Simulation summary

[PBEsol+SOC] PdGd2BaO5 (P4/mbm) (remark: doubtful): highest spin moment of any atom = 6.726 Bohr magnetons, highest atom-resolved orbital moment mL in absolute value = 0.018 Bohr magnetons
[DFT (LDA)] BiKSSe(11-20) (R3m), 6.2 Å thick layer: calculated electronic band gap = 1.1 eV
[rVV10] CuNb2Ti (P4mm), molybdenum dopant on a titanium site (Mo_Ti), 1 of 8 replaced (remark: doubtful: it includes the strain energy of another functional's geometry): substitution energy E_sub = 0.3 eV
[DFT-PBEsol] Au2YMg2 (I4/mmm), silver dopant on a gold site (Ag_Au), 1 of 10 replaced: density of states within about 0.4 eV of the Fermi energy = 0.532 states/eV per atom
[PET-OMat-S+D3(BJ) (machine-learned potential)] tantalum diarsenide (C2/m), neutral tantalum on the arsenic site (Ta_As) (8-fold site), 36-atom supercell, Ta-rich conditions: defect formation energy = 1.8 eV
[DFT (r2SCAN)] IrPtSi (F-43m), As substituting for Si, 1 in 8: substitution energy E_sub = 1.7 eV
[DFT (r2SCAN)] Cs2Ga2P2O (C2/m): crystal density = 4.561 g/cc, mean nearest-neighbor separation = 2.415 Å, a = 12.12 Å, cell length b = 3.984 Å, lattice parameter c = 8.447 Å, angle β between the conventional lattice vectors a and c = 120.4 deg
[MACE-MPA-0 (machine-learned potential)] CuNiIrBa(11-20) (R3m), 8.4 Å thick layer: specific surface energy = 1.1 J/m2
[DFT (r2SCAN)] Cu2Mg2Ba3Sb4 (P-3m1), tin dopant on an antimony site (Sn_Sb) (4-fold site), 1 of 16 replaced (remark: doubtful: the moment doesn't fit the electron count, so bands are partly filled on this k-mesh): total spin magnetic moment of the cell = 0.555 Bohr magnetons, highest spin moment of any atom = 0.117 Bohr magnetons
[HISS] Fe3RuCo2Ni2 (Fmm2): calculated electronic band gap = 0.0 eV
[DFT-PBEsol] XA-type CoFe2Si, nickel dopant on a cobalt site (Ni_Co), 1 of 8 replaced: density of states within about 0.4 eV of the Fermi energy = 0.609 states/eV per atom, spin polarization near the Fermi level = -5.51 %, total spin magnetic moment of the cell = 39.53 Bohr magnetons, highest spin moment of any atom = 2.626 Bohr magnetons
[DFT (LDA)] MnKSbI6 (P312), neutral antimony on the iodine site (Sb_I), 27-atom supercell: highest spin moment of any atom = 4.671 Bohr magnetons
[HSE03] AlCo3Zr2(10-10) (P63/mmc), 13.1 Å thick layer: calculated electronic band gap = 0.0 eV
[DFT-PBEsol] SrLiAs (Pnma): heat of formation = -1.0 eV/atom
[rVV10] Sb6S2Se2Te5 (P-1), neutral selenium on the antimony site (Se_Sb) (next to 1 S), 30-atom supercell: max. displacement of host atoms = 0.339 Å
[hybrid DFT (HSE06)] Ti2Se(001) (C2/m), 9.1 Å thick layer: work function Φ = 3.4 eV